RPBE//r2SCAN+rVV10 predicts that the etch step (*O)SiF3 + HCl(g) → *OH + SiClF3(g) (HCl breaking the last Si-O back bond; once the site has reacted with 2 HF) on amorphous SiO2 with a surface OH concentration of 4.1 × 10¹⁴ cm⁻² (one Si at the site coordinated before the step to F at 1.57, 1.57 and 1.57 Å and O at 1.59 Å, 1.45 nm² simulation cell) (remark: not checked against measurements; a better way to the gas may need less; one patch of a glass that a learned potential made; one site of one small amorphous model; the surface is metastable, as it has a lower form) has a product desorption energy of -0.03 eV.